NaTl2UCl6 (C2/m); r2SCAN+U; absolute local spin moment on U including SOC 2.60 Bohr magnetons; total spin magnetization with SOC 2.90 μB per formula unit
PbMnCl5 (C2/c); r2SCAN+U+rVV10; absolute local spin moment on Mn including SOC 3.72 Bohr magnetons
Cs2TaCl6 (Fm-3m); r2SCAN+rVV10; absolute local spin moment on Ta including SOC 0.54 Bohr magnetons; total spin magnetization with SOC 0.97 μB per formula unit
Na3ScPu2Se6 (C2/m); r2SCAN+rVV10; absolute local spin moment on Pu including SOC 4.62 Bohr magnetons; total spin magnetization with SOC 9.70 μB per formula unit
Mg2FeWO6 (P21/c); r2SCAN+U; absolute local spin moment on Fe including SOC 3.36 Bohr magnetons
MnAu3 (Pmmn); r2SCAN; absolute local spin moment on Mn including SOC 4.31 Bohr magnetons; total spin magnetization with SOC 4.47 μB per formula unit
Fe4Ir2GaGe (P-4m2); r2SCAN; absolute local spin moment on Ir including SOC 0.34 Bohr magnetons; total spin magnetization with SOC 11.14 μB per formula unit
Rb2PuI2Cl4 (C2/m); r2SCAN+rVV10; absolute local spin moment on Pu including SOC 3.73 Bohr magnetons
CaSnVO5 (C2/c); r2SCAN+U; absolute local spin moment on V including SOC 0.72 Bohr magnetons
Li4PbCu3F12 (Im-3); r2SCAN+U; absolute local spin moment on Cu including SOC 0.79 Bohr magnetons; total spin magnetization with SOC 3.00 μB per formula unit
Ca4U2O9 (P-3c1); r2SCAN+U; absolute local spin moment on U including SOC 0.81 Bohr magnetons
Sr3CrSb2O9 (P-3m1); r2SCAN+U; absolute local spin moment on Cr including SOC 2.64 Bohr magnetons; total spin magnetization with SOC 3.46 μB per formula unit